Calculated properties

Formula & Space group & Case & Method & Remark & Result & expt. \\
\hline
SnTe & Cmc21 & - & HSEsol & - & computed min. direct gap 1.041 eV & SnTe (rock-salt, Fm-3m): band gap 0.3 eV (0 K, direct) \\
ZnCd2Al2Se6 & P1 & - & HSE06 & - & computed min. direct gap 2.529 eV & - \\
Nb3Ru4Cu & I4/mmm & - & HSE12 & - & average volume per atom 14.8 Å3/atom & - \\
LiInP & P-3m1 & - & PBEsol & - & conduction-band effective mass 0.34 mₑ & - \\
MoPd4 & I4/m & (001) biaxial strain, ε = +1% & MEAM (force field) & - & average volume per atom 14.9 Å3/atom & - \\
SrMoO3 & C2/m & - & HISS & - & computed energy gap 0.00 eV & - \\
ScCu2GaO4 & P-3m1 & - & PBEsol & doubtful: two programs disagree under PBEsol & average lattice thermal conductivity at 300 K 13.98 W/(m K); phonon thermal conductivity κ_ph in the plane normal to c at 300 K 11.13 W/(m K); average κ_L at 300 K (isotopically pure) 14.19 W/(m K) & - \\
Ca2Mn3As2O2 & I-4m2 & - & PBEsol & - & formation energy from the elements -1.35 eV/atom & - \\
In3GaBi4 & P-4m2 & - & HSEsol & - & average volume per atom 35.5 Å3/atom & - \\
MnFe2Pd3 & P4/mmm & same cell size and shape as MnFe2Co3 & PBEsol & - & magnetic moment per atom 1.71 μB per atom & - \\
Ca2TaN3 & C2/c & - & r2SCAN+D3(BJ)-ATM & - & average volume per atom 15.2 Å3/atom & - \\
PdPt5Ag2 & Immm & +0.8% axial strain in the [001] direction & WC & - & computed energy gap 0.00 eV & - \\